| formula | system | functional | remark | energy of the unreacted molecule adjacent to the bond vs. the isolated molecule and guest-free glass [eV] |
|---|---|---|---|---|
| hydrogenated a-Si containing 10 atomic percent hydrogen (represented by H12Si108) | reaction Si-Si + HBr → Si-Br + H-Si of one molecule with one Si-Si bond, at one typical 2.29 Å bond, attacked Si bonded to 1 H and 3 Si, leaving Si bonded to 4 Si at 103°, 113° and 123° to the bond | rev-vdW-DF2 on r²SCAN+rVV10 geometries | not checked against measurements; a learned potential made the glass; some cells of the glass have a lower form | 1.03 |